{"compound": "YAgSi", "space_group": "#189", "method": "r²SCAN", "B0 [GPa]": 94}
{"compound": "AgBe2AlTe4", "space_group": "#82", "method": "r2SCAN+rVV10", "B0 [GPa]": 56}
{"compound": "Mg2NiZn3", "space_group": "#166", "method": "r2SCAN+rVV10", "B0 [GPa]": 96}
{"compound": "Zr16GeSi7", "space_group": "#97", "method": "r²SCAN", "B0 [GPa]": 131}
{"compound": "MnAsSe3", "space_group": "C2/m", "method": "r2SCAN+rVV10", "B0 [GPa]": 29}
{"compound": "Sc4Ag3Al", "space_group": "P4/mmm", "method": "r²SCAN", "B0 [GPa]": 87}
{"compound": "ZrFe3Si2", "space_group": "C2/m", "method": "r²SCAN", "B0 [GPa]": 156}
{"compound": "In2BiP", "space_group": "#122", "method": "r²SCAN", "B0 [GPa]": 49}